Simulation summary

When anti-rutile NTi2 is calculated with DFT (PBE), the density of states within about 0.2 eV of the Fermi energy is 0.485 states/eV per atom.

Experiment gives Mg0.5Zn0.5O (alloy) a band gap of 4.5 eV (film, metastable solid solution). We ran HSE06@PBE on ordered Mg0.5Zn0.5O (P3m1) and found that its computed E_gap is 3.31 eV.